With r2SCAN, we obtain for MnPb2 (space group I4/mcm) (remark: not the ground state) a magnetic moment of 1.34 μ_B/atom.
Calculations on Y2Co5P2 (space group P4/mmm) with MGGAC yield a magnetic moment of 0.14 μ_B/atom.
With PBEsol, we obtain for VMn3Se6 (space group R-3) (-1.6% biaxial strain in the (0001) plane) a magnetic moment of 0.87 μ_B/atom.
With r2SCAN, we obtain for Fe3Ta (space group Fm-3m) a magnetic moment of 1.44 μ_B/atom.
With LDA, we obtain for S8Sn2TiV (space group P-3m1) (under biaxial strain of -3.6% in the (0001) plane) a magnetic moment of 0.08 μ_B/atom.
Calculations on FeHfNi6 (space group P4/mmm) (uniaxial strain ∥ [001]: +1%) with PBEsol yield a magnetic moment of 0.59 μ_B/atom.
With rev-vdW-DF2, we obtain for Cl6Cu2Mo (space group R-3) (under biaxial strain of -1.5% in the (0001) plane) a magnetic moment of 0.22 μ_B/atom.
Calculations on Co2Ni2PdPt5 (space group P2/m) (uniaxial strain ∥ [100]: +2%) with vdW-DF2 yield a magnetic moment of 0.67 μ_B/atom.
Calculations on Ba4O8RuTi (space group Cmmm) with HSE06 yield a magnetic moment of 0.14 μ_B/atom.
With PBEsol, we obtain for Cu3NiTi2 (space group Cmmm) (using the Ti2Cu3Al cell parameters) a magnetic moment of 0.23 μ_B/atom.
Calculations on Fe3Ni6PdPt2 (space group Pmm2) (external pressure of 10 GPa) with r2SCAN yield a magnetic moment of 1.25 μ_B/atom.
Calculations on Cl4FK2Ti (space group P4/mmm) with HSE06 yield a magnetic moment of 0.12 μ_B/atom.
Calculations on HgMn3S4 (space group Pmm2) (using the Cd3HgS4 cell parameters) with HSE06 yield a magnetic moment of 1.88 μ_B/atom.
With r2SCAN, we obtain for GeSeU (space group I4/mmm) a magnetic moment of 0.76 μ_B/atom.
Calculations on C10H2CuF12O4 (space group P-1) (external pressure of 1 GPa) with r²SCAN+D3(BJ) yield a magnetic moment of 0.03 μ_B/atom.
Calculations on Li2MnSe4Si (space group I-42m) (under biaxial strain of +1.5% in the (001) plane) with HSE06 yield a magnetic moment of 0.62 μ_B/atom.
Calculations on CrF5Ni (space group C2/c) with r2SCAN yield a magnetic moment of 0.71 μ_B/atom.
With PBEsol, we obtain for Cd5Cu4Mn (space group P4/mmm) a magnetic moment of 0.35 μ_B/atom.
With LAK, we obtain for Cr5CuSe8 (space group F-43m) a magnetic moment of 1.07 μ_B/atom.
Calculations on MnPt2Ta (space group I4/mmm) with LDA yield a magnetic moment of 0.59 μ_B/atom.
Calculations on Ga4Mn (space group Im-3m) with PBEsol (remark: not the ground state) yield a magnetic moment of 0.11 μ_B/atom.
With r²SCAN+SOC, we obtain for Ba2FeS6Sr (space group I4/m) a magnetic moment of 0.40 μ_B/atom.
With HSE06+D3(BJ), we obtain for Se7TeVW3 (space group P3m1) a magnetic moment of 0.08 μ_B/atom.
Calculations on CoK2Te2 (space group Ibam) (spins antiparallel between neighbouring (010) planes) with PBEsol yield a magnetic moment of 0.00 μ_B/atom.